{"formula": "monoclinic NbOIBrCl", "sg": "C2", "xc": "r²SCAN+SOC", "hole-band spin splitting [meV]": 34, "spin-splitting parameter α of the valence band [eV Å]": 0.22, "spin-splitting energy ΔE (CB) [meV]": 27}
{"formula": "tetragonal Nb₂Co₂InBi", "sg": "I4̄2d", "xc": "r²SCAN+SOC", "hole-band spin splitting [meV]": 0.00, "spin-splitting energy ΔE (CB) [meV]": 2}
{"formula": "monoclinic Na₃Sc₂SbSe₆", "sg": "C2/m", "xc": "r²SCAN+SOC", "hole-band spin splitting [meV]": 0.00, "spin-splitting parameter α of the valence band [eV Å]": 0.00, "spin-splitting energy ΔE (CB) [meV]": 0.00, "spin-splitting strength α in the conduction band [eV Å]": 0.00}
{"formula": "C3H4N2OS", "sg": "P21/c", "xc": "r²SCAN+SOC", "hole-band spin splitting [meV]": 0.00, "spin-splitting parameter α of the valence band [eV Å]": 0.00, "spin-splitting energy ΔE (CB) [meV]": 0.00, "spin-splitting strength α in the conduction band [eV Å]": 0.00}
{"formula": "triclinic C₈H₇F₃O₆PbS", "sg": "P1̄", "xc": "r²SCAN+SOC", "hole-band spin splitting [meV]": 0.00, "spin-splitting parameter α of the valence band [eV Å]": 0.00, "spin-splitting energy ΔE (CB) [meV]": 0.00, "spin-splitting strength α in the conduction band [eV Å]": 0.00}
{"formula": "rhombohedral K₂ScGaBr₆", "sg": "R3̄", "xc": "r²SCAN+SOC", "hole-band spin splitting [meV]": 0.00, "spin-splitting parameter α of the valence band [eV Å]": 0.00, "spin-splitting energy ΔE (CB) [meV]": 0.00, "spin-splitting strength α in the conduction band [eV Å]": 0.00}
{"formula": "triclinic C₂₄H₂₀Cl₂O₂", "sg": "P1̄", "xc": "r²SCAN+SOC", "hole-band spin splitting [meV]": 0.00, "spin-splitting parameter α of the valence band [eV Å]": 0.00, "spin-splitting energy ΔE (CB) [meV]": 0.00, "spin-splitting strength α in the conduction band [eV Å]": 0.00}
{"formula": "Cs2Li2GeS4", "sg": "P-1", "xc": "r²SCAN+SOC", "hole-band spin splitting [meV]": 0.00, "spin-splitting parameter α of the valence band [eV Å]": 0.00, "spin-splitting energy ΔE (CB) [meV]": 0.00, "spin-splitting strength α in the conduction band [eV Å]": 0.00}